Simulation summary

cubic gallium antimonide in F-43m, cubic, in tension along [210], other stresses relaxed by r²SCAN → bond distance r_Ga–Sb (bond with the largest elongation, ε_tensile = 12.5%) 2.779 Å, bond distance r_Ga–Sb (bond with the largest elongation, ε_tensile = 15%) 2.809 Å, bond distance r_Ga–Sb (bond with the largest elongation, ε_tensile = 17.5%) 2.838 Å, bond distance r_Ga–Sb (bond with the largest elongation, ε_tensile = 20%) 2.868 Å, bond distance r_Ga–Sb (bond with the largest elongation, ε_tensile = 22.5%) 2.891 Å, bond distance r_Ga–Sb (bond with the largest elongation, ε_tensile = 25%) 2.915 Å